Simulation summary

formula & space group & system & functional & bond distance r_B–As (bond stretched most by the load, compressive strain 20%) [Å] & bond distance r_B–As (bond stretched most by the load, compressive strain 22%) [Å] \\
\hline
BAs & F-43m & in compression along [110], other stresses relaxed & DFT (r2SCAN) & 2.040 & 2.068 \\